In₅GaSb₆ (100) in C2, No. 5, 20.5-Å-thick slab; PBEsol+D3(BJ); calculated band gap 0.3 eV
Sr₂SnO₄ (strontium orthostannate) in Cmce, No. 64, point defect Ag_{Sr}, 1/8 substitution; r2SCAN meta-GGA; lattice constant a 5.716 Å; lattice constant b 12.70 Å; lattice constant c 5.711 Å; mean distance from the doped site to its 8 nearest neighbours 2.770 Å; change in volume per atom -0.445 %
Mg2Sc2Pt3 in R-3m, neutral Sc-on-Pt antisite (14-fold site), 49-atom cell, from the pure elements; r2SCAN meta-GGA (remark: doubtful); formation energy 2.0 eV
ilmenite-type zinc metasilicate in R-3, No. 148, point defect Se_{Si}, 1/14 substitution; HSE06 hybrid DFT; calculated widest gap near the Fermi level 4.123 eV; calculated gap between filled and empty levels 4.123 eV
MnZn₂N₃ in Cmc2₁, No. 36; HSE03 (remark: not the ground state); largest spin moment on one atom 1.975 μB
ordered MgSe₀.₅Te₀.₅ (110) in I-42d, No. 122, 4.4-Å-thick slab; DFT (PBEsol); surface energy 0.4 J/m²
L10 VIr (101), 4.4-Å-thick slab; DFT-LDA (remark: doubtful: it includes the strain energy of another functional's geometry); surface energy 3.0 J/m²
Pb₆Se₅ in C2/m, No. 12, point defect Bi_{Pb} (site 2 of 2), 1/18 substitution; PET-OMat-S (machine-learned potential); substitution energy 0.5 eV
RbKNaSb (10-10) in P-3m1, No. 164, 4.9-Å-thick slab; r2SCAN meta-GGA; surface energy 0.3 J/m²
Ni₄CuSn (110) in C2/m, No. 12, 13.0-Å-thick slab; r2SCAN meta-GGA; mean distance to the nearest neighbour 2.447 Å; distance between the film's outermost nuclei 11.57 Å; shortest distance between two atoms 2.362 Å
LaScBi2O6 in R3, Si substituting for Bi (site 2 of 2), 1 in 6; r2SCAN meta-GGA (remark: doubtful); net spin moment of the cell 0.125 μB; largest spin moment on one atom 0.004 μB
Ta₄Ti₃C₇ in R3m, No. 160, point defect Ag_{Ti} (site 3 of 3), 16.7% Ag doping; r2SCAN meta-GGA; density of states within about 0.4 eV of the Fermi level 0.281 states/eV per atom